According to GLLB-SC, SrS2 (I4/mmm, tetragonal) has a directionally averaged hole effective mass (harmonic mean) of 1.069 m_e.
According to GGA-PBE, defect chalcopyrite CdAl2S4 (remark: doubtful) has a directionally averaged hole effective mass (harmonic mean) of 1.984 m_e.
According to rev-vdW-DF2, Sn2Ge2SSeTe2 (Pm, monoclinic) (2 + 2 superlattice) (remark: doubtful: the gap is so narrow that the bands may be inverted) has a directionally averaged hole effective mass (harmonic mean) of 0.206 m_e.
At the r²SCAN level, CsCuS2 (Cmcm, orthorhombic) (remark: doubtful) shows a directionally averaged hole effective mass (harmonic mean) of 2.415 m_e.
According to rev-vdW-DF2, ordered GeS0.25Se0.75 (Pm, monoclinic) has a directionally averaged hole effective mass (harmonic mean) of 0.477 m_e.
According to GGA-PBE, BaSrTi2O6 (P4mm) (1 + 1 superlattice) (remark: doubtful) has a directionally averaged hole effective mass (harmonic mean) of 1.284 m_e.
At the RPBE+D3 level, Cu2InGaO4 (P-6m2, hexagonal) (2 + 2 superlattice) (remark: doubtful) shows a directionally averaged hole effective mass (harmonic mean) of 3.114 m_e.
According to r²SCAN, Zr2GeSiO8 (Pm, monoclinic) has a directionally averaged hole effective mass (harmonic mean) of 1.835 m_e.
At the r²SCAN level, Sc2TaNbO8 (Cmmm) (2 + 2 superlattice) shows a directionally averaged hole effective mass (harmonic mean) of 2.067 m_e.
At the r²SCAN level, K2PtC2 (P-3m1, trigonal) (remark: doubtful) shows a directionally averaged hole effective mass (harmonic mean) of 0.471 m_e.
At the GGA-PBEsol level, CdHgZn2S4 (P3m1, trigonal) (1 + 1 superlattice) shows a directionally averaged hole effective mass (harmonic mean) of 0.329 m_e.
According to r²SCAN, NaAgO (P-42m, tetragonal) (2 + 2 superlattice) (remark: doubtful) has a directionally averaged hole effective mass (harmonic mean) of 1.169 m_e.
At the PBE+D3(BJ) level, cubic perovskite CsSnBr3 shows a directionally averaged hole effective mass (harmonic mean) of 0.042 m_e.
According to PBE+D3(BJ), Al3PAs2 (Imm2, orthorhombic) has a directionally averaged hole effective mass (harmonic mean) of 0.279 m_e.
According to GGA-PBEsol, ordered Ge0.5Si0.5O2 (Pmn2_1, orthorhombic) has a directionally averaged hole effective mass (harmonic mean) of 1.275 m_e.
According to GGA-PBE, YScAlInN4 (Pm, monoclinic) (2 + 2 superlattice) has a directionally averaged hole effective mass (harmonic mean) of 2.280 m_e.
According to GGA-PBE, InAlAsP (Pmm2, orthorhombic) has a directionally averaged hole effective mass (harmonic mean) of 0.186 m_e.
According to GGA-PBEsol, Cd3ZnS2Se2 (Pm) has a directionally averaged hole effective mass (harmonic mean) of 0.237 m_e.
At the mBJ level, Ga4P3As (Amm2) shows a directionally averaged hole effective mass (harmonic mean) of 0.253 m_e.
At the GGA-PBEsol level, Ag2TaNbO6 (R-3, rhombohedral) (1 + 1 superlattice) shows a directionally averaged hole effective mass (harmonic mean) of 1.625 m_e.
At the LDA level, InAl2PAs2 (Imm2) shows a directionally averaged hole effective mass (harmonic mean) of 0.179 m_e.
At the r²SCAN level, H2CaCdO2Cl2 (P3m1) (1 + 1 superlattice) (remark: doubtful) shows a directionally averaged hole effective mass (harmonic mean) of 1.909 m_e.
At the r2SCAN+D3(BJ) level, rock-salt SrSe (Fm-3m) shows a directionally averaged hole effective mass (harmonic mean) of 0.468 m_e.
According to r²SCAN, AlGaB4N6 (Pm, monoclinic) (1 + 1 superlattice) has a directionally averaged hole effective mass (harmonic mean) of 0.782 m_e.
According to GGA-PBE, PbHgSe2 (P3m1, trigonal) has a directionally averaged hole effective mass (harmonic mean) of 0.487 m_e.
At the GGA-PBE level, CsLaZr2O6 (Amm2, orthorhombic) shows a directionally averaged hole effective mass (harmonic mean) of 1.443 m_e.
At the GLLB-SC level, ZnCdTe2 (P3m1) (2 + 2 superlattice) shows a directionally averaged hole effective mass (harmonic mean) of 0.235 m_e.
At the LDA level, MgCdZn2S4 (P3m1, trigonal) (2 + 2 superlattice) shows a directionally averaged hole effective mass (harmonic mean) of 0.524 m_e.
At the GGA-PBE level, ZrSnS3Te (P2, monoclinic) (2 + 2 superlattice) shows a directionally averaged hole effective mass (harmonic mean) of 2.415 m_e.
According to GGA-PBE, Rb2SnCdI6 (P4/m) has a directionally averaged hole effective mass (harmonic mean) of 0.318 m_e.
At the GGA-PBE level, Cs2SnCdI6 (P4/m) shows a directionally averaged hole effective mass (harmonic mean) of 0.312 m_e.
At the LDA level, In3GaTe2S2 (P3m1, trigonal) (remark: doubtful: the gap is so narrow that the bands may be inverted) shows a directionally averaged hole effective mass (harmonic mean) of 0.372 m_e.